First-principles data

| Crystal | Symmetry | Functional | Mixing energy relative to GeSi5N8 and GeSn5N8 in the Pm structure [meV per atom] |
|---|---|---|---|
| GeSnSi4N8 | Pm | DFT-PBEsol | 62.02 |